Computed values

Ga substituting for Al near the interface of Al2O3 with the cation-terminated In0.5Ga0.5As(001) surface, 2.0 Å into the amorphous Al2O3 from interface 2, the lower cation-terminated (001) face of In0.5Ga0.5As against Al2O3, at a site bonded to 4 O by r2SCAN (remark: one site in one model; shallow levels aren't counted; includes a wider rearrangement of the stack) => stable charge state for EF from EV to EC in In0.5Ga0.5As 0.00 e